substrate-free Hf0.5Zr0.5O2 film 6 cation layers thick, cut parallel to the (010) plane of the non-polar Pbcn crystal, cations ordered in alternating Hf and Zr planes, 2 H2O added to each face of the 26 Å² surface cell, Miller indices for a 4.9 × 5.7 × 5.2 Å cell by r²SCAN+rVV10 (remark: not checked against measurements; it may have no barrier to the lower form; sensitive to the arrangement of H; only metastable) → spacing between cation layers 1 and 2 (counted from the face with the higher vacuum level) 2.888 Å, spacing between cation layers 2 and 3 (counted from the face with the higher vacuum level) 2.864 Å, spacing between cation layers 3 and 4 (counted from the face with the higher vacuum level) 2.857 Å, spacing between cation layers 4 and 5 (counted from the face with the higher vacuum level) 2.860 Å, spacing between cation layers 5 and 6 (counted from the face with the higher vacuum level) 2.880 Å
T-phase (P42/nmc) HfO2 (100) film with 8 layers of metal ions and vacuum on both sides, indices based on a 3.6 × 3.6 × 5.2 Å unit cell, -1.5% in-plane biaxial strain, no adsorbates by r²SCAN+rVV10 (remark: not checked against measurements; the film left that phase as it relaxed, and what it became depends on the search) → spacing between cation layers 1 and 2 (counted from the surface, mean of both faces) 1.208 Å, spacing between cation layers 2 and 3 (counted from the surface, mean of both faces) 2.463 Å, spacing between cation layers 3 and 4 (counted from the surface, mean of both faces) 1.353 Å, spacing between cation layers 4 and 5 (counted from the surface, mean of both faces) 2.358 Å